Simulation summary

1. monoclinic Ac3 O10 Ru2 (C2/m): r2SCAN meta-GGA EFG tensor eigenvalue Vzz for Ru -7.64 ×10²¹ V/m², η of the EFG at Ru 0.92, magnitude of e²qQ/h at the Ru site 85.0 MHz, highest Ru NQR frequency 22.8 MHz
2. RaMn2Cm2O7 (I4/mmm): r2SCAN+U EFG tensor eigenvalue Vzz for Ra 23.4 ×10²¹ V/m², η of the EFG at Ra 0.00, EFG tensor eigenvalue Vzz for Mn 0.74 ×10²¹ V/m², η of the EFG at Mn 0.00, magnitude of e²qQ/h at the Mn site 5.94 MHz, highest Mn NQR frequency 1.78 MHz
3. Sc6SbAs2Te3 (C2/m): r2SCAN meta-GGA EFG tensor eigenvalue Vzz for Sb 2.25 ×10²¹ V/m², η of the EFG at Sb 0.09, magnitude of e²qQ/h at the Sb site 29.5 MHz, highest Sb NQR frequency 8.83 MHz, EFG tensor eigenvalue Vzz for As -1.06 ×10²¹ V/m², η of the EFG at As 0.09
4. monoclinic Ac1 Na1 Se4 Si1 (P2₁/m): r2SCAN+rVV10 EFG tensor eigenvalue Vzz for Na 0.36 ×10²¹ V/m², η of the EFG at Na 0.43, magnitude of e²qQ/h at the Na site 0.901 MHz, highest Na NQR frequency 0.464 MHz, EFG tensor eigenvalue Vzz for Ac -17.9 ×10²¹ V/m², η of the EFG at Ac 0.67
5. A-site-ordered perovskite PrCu₃Fe₄O₁₂: r2SCAN+U EFG tensor eigenvalue Vzz for Pr 0.00 ×10²¹ V/m², EFG tensor eigenvalue Vzz for Cu -13.6 ×10²¹ V/m², η of the EFG at Cu 0.23, magnitude of e²qQ/h at the Cu site 72.3 MHz, highest Cu NQR frequency 36.5 MHz, EFG tensor eigenvalue Vzz for Fe -0.36 ×10²¹ V/m²
6. tetragonal As1 Nb3 (P4₂/n): r2SCAN meta-GGA EFG tensor eigenvalue Vzz for As 5.69 ×10²¹ V/m², η of the EFG at As 0.50, magnitude of e²qQ/h at the As site 42.8 MHz, highest As NQR frequency 22.3 MHz
7. orthorhombic Ca1 Pt1 Si2 (Cmcm): r2SCAN meta-GGA EFG tensor eigenvalue Vzz for Ca 1.73 ×10²¹ V/m², η of the EFG at Ca 0.07, magnitude of e²qQ/h at the Ca site 1.71 MHz, highest Ca NQR frequency 0.366 MHz
8. tetragonal Pd1 Ti1 V1 (P4/nmm): r2SCAN meta-GGA EFG tensor eigenvalue Vzz for Ti -0.44 ×10²¹ V/m², η of the EFG at Ti 0.80, magnitude of e²qQ/h at the Ti site 2.65 MHz, highest Ti NQR frequency 0.529 MHz, EFG tensor eigenvalue Vzz for V 2.53 ×10²¹ V/m², η of the EFG at V 0.02
9. orthorhombic As1 P4 Zr5 (Immm): r2SCAN meta-GGA EFG tensor eigenvalue Vzz for As -2.81 ×10²¹ V/m², η of the EFG at As 0.19, magnitude of e²qQ/h at the As site 21.1 MHz, highest As NQR frequency 10.6 MHz
10. orthorhombic Co1 F6 Fr2 Rb1 (Immm): r2SCAN+U EFG tensor eigenvalue Vzz for Co 23.6 ×10²¹ V/m², η of the EFG at Co 0.08, magnitude of e²qQ/h at the Co site 240 MHz, highest Co NQR frequency 51.3 MHz
11. monoclinic Bi2 Sb1 Ti8 (C2/m): r2SCAN meta-GGA EFG tensor eigenvalue Vzz for Bi 8.38 ×10²¹ V/m², η of the EFG at Bi 0.65, magnitude of e²qQ/h at the Bi site 85.5 MHz, highest Bi NQR frequency 13.8 MHz, EFG tensor eigenvalue Vzz for Sb -6.82 ×10²¹ V/m², η of the EFG at Sb 0.96
12. Hf₂SnC MAX phase (P6₃/mmc): r2SCAN meta-GGA EFG tensor eigenvalue Vzz for C 0.16 ×10²¹ V/m², η of the EFG at C 0.00